DFT results

## EuRh2 (Fd-3m, No. 227), under biaxial strain of -3.6% in the (001) plane
r2SCAN results
density of states within about 0.2 eV of the Fermi level: 2.205 states/eV per atom
spin polarisation near the Fermi level: 78.05 %
largest spin moment on one atom: 6.422 μB
energy relative to the unstrained cell: 27.88 meV/atom
mean in-plane stress, positive in tension: -7.157 GPa

## Zr3C2 (P4/mbm, No. 127)
v2-sregTM results
density of states within about 0.2 eV of the Fermi level: 0.589 states/eV per atom

## TiFe2Al (P4/mmm, No. 123), under biaxial strain of -2.25% in the (100) plane
PBEsol+SOC results
density of states within about 0.2 eV of the Fermi level: 1.077 states/eV per atom
largest spin moment on one atom: 0.336 μB
largest orbital moment on one atom, in size: 0.023 μB

## GaCoF6 (R-3, No. 148)
r2SCAN results
density of states within about 0.2 eV of the Fermi level: 0.647 states/eV per atom
spin polarisation near the Fermi level: -100 %
largest spin moment on one atom: 3.247 μB

## SrCoPdO6 (P312, No. 149), lattice parameters set to SrRhPdO6 values
N12 results
density of states within about 0.2 eV of the Fermi level: 0.602 states/eV per atom
spin polarisation near the Fermi level: -95.10 %
largest spin moment on one atom: 0.992 μB

## HfVS3Te (P3m1)
LDA results
density of states within about 0.2 eV of the Fermi level: 0.458 states/eV per atom
spin polarisation near the Fermi level: 61.55 %
largest spin moment on one atom: 1.055 μB

## Co3SiTe4 (I-42m, No. 121)
r2SCAN results
density of states within about 0.2 eV of the Fermi level: 1.054 states/eV per atom

## Co3Cu5 (P4mm, No. 99)
MS-PBEl results
density of states within about 0.2 eV of the Fermi level: 0.488 states/eV per atom
spin polarisation near the Fermi level: -50.86 %
largest spin moment on one atom: 1.805 μB

## In2Ga3As2Bi3 (Imm2, No. 44), under biaxial strain of -1.5% in the (001) plane
PBEsol results
density of states within about 0.2 eV of the Fermi level: 0.123 states/eV per atom
energy relative to the unstrained cell: 2.965 meV/atom
mean in-plane stress, positive in tension: -0.987 GPa

## ScHfN (P-6m2, No. 187)
PBEsol results
density of states within about 0.2 eV of the Fermi level: 0.376 states/eV per atom

## Sc4AuCu2Ga (R-3m)
SOGGA results
density of states within about 0.2 eV of the Fermi level: 0.762 states/eV per atom

## Ba3O (Cmme, No. 67)
PBEsol results
density of states within about 0.2 eV of the Fermi level: 1.225 states/eV per atom
shear modulus (Hill average): 5.27 GPa
Young's modulus (Hill average): 13.31 GPa
Poisson's ratio (Hill average): 0.263
longitudinal speed of sound in a polycrystal: 2.166 km/s
transverse speed of sound in a polycrystal: 1.228 km/s

## WPd3Cu2 (P4/mmm, No. 123)
PBEsol results
density of states within about 0.2 eV of the Fermi level: 0.575 states/eV per atom

## Ru3Rh2Co2 (C2/m, No. 12)
r2SCAN results
density of states within about 0.2 eV of the Fermi level: 1.150 states/eV per atom
spin polarisation near the Fermi level: -11.98 %
largest spin moment on one atom: 1.860 μB

## Pd4Ag5 (C2/m, No. 12)
r2SCAN results
density of states within about 0.2 eV of the Fermi level: 0.302 states/eV per atom

## PtTaNbTe6 (Cm, No. 8)
r2SCAN results
density of states within about 0.2 eV of the Fermi level: 0.237 states/eV per atom